We ran HSE on Hg2GeSe2S2 (space group P21) and found that its calculated bandgap is 1.59 eV.